First-principles data

| Crystal | Space group | Functional | Heat of formation [eV atom⁻¹] |
|---|---|---|---|
| Ca4Nb2O9 | P3 | DFT-r2SCAN | -3.19 |
| ThMnGe | P4/nmm | DFT-r2SCAN | -0.57 |